## cubic Sc2O3, interstitial titanium atom
r2SCAN results
remark: this charge state isn't settled
Bader charge of the Ti atom in charge state +1: 1.24 e